First-principles data

| formula | symmetry | system | method | remark | result |
|---|---|---|---|---|---|
| SrSnSe2 | Pmc21 | - | r2SCAN | - | hole mass (harmonic mean over directions) 0.141 m_e |
| ScInS2 | P63/mmc | - | WC | - | hole mass (harmonic mean over directions) 0.287 m_e |
| BP | P6$_3$/mmc | - | LDA | - | hole mass (harmonic mean over directions) 0.310 m_e |
| Ga$_6$AsP$_5$ | R3 | - | PBEsol | - | hole mass (harmonic mean over directions) 0.233 m_e |
| CH$_3$N$_3$O$_2$Se | P$\bar{1}$ | lattice parameters set to CH$_3$N$_3$O$_2$S values | HISS | doubtful | hole mass (harmonic mean over directions) 3.096 m_e |
| Sr$_3$Bi$_2$O$_4$Te$_2$ | R$\bar{3}$m | - | r2SCAN+D3(BJ) | - | hole mass (harmonic mean over directions) 0.258 m_e |
| CsTlSnF6 | P312 | - | PBEsol+D3(BJ) | doubtful: it relaxed to a cell whose proportions differ from the given one's by over 8% | hole mass (harmonic mean over directions) 4.267 m_e |
| BiTl$_2$FeO$_6$ | R3 | - | r2SCAN | not the ground state | hole mass (harmonic mean over directions) 1.289 m_e; shear modulus (Hill average) 42.20 GPa; Young's modulus (Hill average) 115.1 GPa; elastic constant C11 242.6 GPa; elastic constant C12 145.4 GPa; elastic constant C13 105.4 GPa |
| C$_2$H$_{12}$Tl$_2$N$_2$ | P2$_1$/c | - | rVV10 | - | hole mass (harmonic mean over directions) 1.595 m_e |
| ZnTlGaSe$_2$Te$_2$ | C2 | - | PBEsol | doubtful: the gap is so narrow that the bands may be inverted | hole mass (harmonic mean over directions) 0.117 m_e |
| BaSbO$_3$ | C2/m | - | mTASK | doubtful | hole mass (harmonic mean over directions) 0.589 m_e |
| CsRbK2Sr4Bi4 | I4mm | -1.6% biaxial strain in the (001) plane | PBEsol | doubtful | hole mass (harmonic mean over directions) 0.876 m_e |
| HfSSe | C2/m | at 3 GPa | mBEEF | - | hole mass (harmonic mean over directions) 0.480 m_e |
| PtSiS | Pca2$_1$ | - | GLLB-SC | - | hole mass (harmonic mean over directions) 0.403 m_e |
| KGaBr$_6$ | P1 | - | LDA | doubtful | hole mass (harmonic mean over directions) 3.364 m_e |
| NaCuBi$_2$O$_2$Se$_2$ | P$\bar{4}$m2 | - | HSE06 | doubtful | hole mass (harmonic mean over directions) 0.675 m_e |